Computed values

formula & case & theory & remark & Nα − Nβ at R = 0.8 Å & Nα − Nβ at R = 1.1 Å & Nα − Nβ at R = 1.6 Å & Nα − Nβ at R = 1.8 Å & Nα − Nβ at R = 2 Å \\
\hline
an isolated pair of neutral Tc and Re atoms & lowest electronic state found, spin-unrestricted & scalar-relativistic Hartree-Fock & unlike r2SCAN's & 4 & 4 & 0.00 & 0.00 & 0.00 \\